Computed values

r²SCAN+rVV10 predicts that a vacuum-separated ZrO2 (101) slab containing 6 cation planes and constructed from the tetragonal structure (space group P42/nmc) (planes indexed in a 3.6 Å × 3.6 Å × 5.2 Å cell, no surface passivation, 2 substitutional Lu (Zr site, 2nd cation layer) and 1 vacant O site per 45 Å² cell) (remark: not checked against measurements) has a solution energy (taking up bixbyite Lu2O3 and giving off monoclinic ZrO2) of -0.415 eV per Lu and a change on doping in the vacuum-level step (face near the dopants minus far face) of -0.96 eV.
one-shot HSE06 on r²SCAN+rVV10 orbitals and geometries predicts that a free-standing (101) film of 6 cation layers cut from tetragonal (P42/nmc) Hf0.5Zr0.5O2 (indexed on a 3.6 × 3.6 × 5.2 Å cell, Hf and Zr in alternate planes, bare, doped with 2 Lu for Hf and 1 O vacancy per 45 Å² cell, dopants in the middle layers) (remark: not checked against measurements; the doped film is only metastable; includes a rearrangement of a face) has a solution energy (taking up bixbyite Lu2O3 and giving off monoclinic HfO2) of -0.134 eV per Lu.